First-principles data

When HfSSe7Sn3 (space group P3m1) is calculated with DFT (LDA), the electron band mass is 0.47 m_e.
We ran DFT-PBEsol on AuBr4Cl2Cs2Cu (space group I4/mmm) (uniaxial strain ε = -2% along [100]) and found that its electron band mass is 0.24 m_e.
When PbGeO3 (lead metagermanate) (space group Pmmn) is calculated with r²SCAN+rVV10, the electron band mass is 0.43 m_e.
When Pb4S2Se3Sn (space group R3m) is calculated with DFT-r2SCAN (remark: doubtful), the electron band mass is 0.14 m_e.
We ran DFT-PBEsol on Mo2OsTe4 (space group P-1) (remark: doubtful: the gap is so narrow that the bands may be inverted) and found that its electron band mass is 0.64 m_e.
When In3GaSe3S (space group Cm) is calculated with rev-vdW-DF2, the electron band mass is 0.08 m_e.
When CdS4SiTl2 (space group I-42m) (in the Tl2CdGeS4 lattice) is calculated with TM, the electron band mass is 0.42 m_e.
When chalcopyrite magnesium silicon phosphide (uniaxial strain ε = -1.5% along [110]) is calculated with DFT-PBEsol, the electron band mass is 0.34 m_e.